Computed values

Within rev-vdW-DF2//r²SCAN+rVV10, initially clean Ru(10-10) after adsorption of 2.2 O atoms per nm² (in-plane supercell area: 0.92 nm2) (remark: r2SCAN+rVV10 missed its lab check on level shifts; r2SCAN+rVV10's magnetism here may be an artefact) is found to have a WF of 5.30 eV and a Φ(modified) − Φ(unmodified) of 0.29 eV.
Within rev-vdW-DF2, CN-covered Rh(111) (periodic surface cell of 1.01 square nanometres) is found to have a surface work function at 9.9 adsorbates/nm² of 8.27 eV, an average net Bader charge on each adsorbate at 9.9 nm^-2 of -0.34 e, a surface work function at 10.9 adsorbates/nm² of 8.80 eV, an average net Bader charge on each adsorbate at 10.9 nm^-2 of -0.31 e, a surface work function at 12.9 adsorbates/nm² of 9.21 eV and an average net Bader charge on each adsorbate at 12.9 nm^-2 of -0.27 e.
Within rev-vdW-DF2, Al/Ni-terminated NiAl(110) with additional Al adatoms on top (periodic surface cell of 0.94 square nanometres) is found to have a surface work function at 1.1 adsorbates/nm² of 4.63 eV, an average net Bader charge on each adsorbate at 1.1 nm^-2 of 0.68 e, a surface work function at 12.8 adsorbates/nm² of 4.40 eV and an average net Bader charge on each adsorbate at 12.8 nm^-2 of 0.29 e.
Within rev-vdW-DF2, a layer of O adatoms on ScSi(010) with Sc/Si termination (c < a < b setting) (periodic surface cell of 1.16 square nanometres) (remark: the program warned about an electronic state) is found to have a surface work function at 0.9 adsorbates/nm² of 3.34 eV and an average net Bader charge on each adsorbate at 0.9 nm^-2 of -1.22 e.
A free-standing 0.6 nm diameter [111] nanowire of Mo3Al (space group Pm-3n) (16 atoms per repeat, as Al4Mo12) was studied in RPBE on rescaled r²SCAN geometries (remark: this method missed its lab check on elements' work functions), where its Φ equals 3.72 eV.
the clean TiN(100) surface after uptake of 1.4 H atoms/nm² (in-plane supercell area: 0.71 nm2) was studied in RPBE//r²SCAN+rVV10, where its WF equals 3.49 eV and its Φ(modified) − Φ(unmodified) equals 0.85 eV.
an adlayer of NH on Si-terminated ZrSi2(021) (axes c < a < b) (0.92 nm² cell) was studied in rev-vdW-DF2 (remark: the surface itself rearranges; at best metastable in rev-vdW-DF2; may be far too high, as forms that rebuild the surface were set aside), where its surface work function at 17.5 adsorbates/nm² equals 5.17 eV and its average net Bader charge on each adsorbate at 17.5 nm^-2 equals -1.39 e.
coherently strained Re on Au(111) (1 ML) was studied in r²SCAN+rVV10, where its electron work function equals 5.84 eV, its nearest-neighbor distance from the first layer to substrate Au equals 2.76 Å, its Bader charge per atom in the first layer equals 0.19 e, its absolute Hirshfeld spin moment per atom of the top layer equals 0.00 μB and its top-layer εd relative to EF equals -0.70 eV.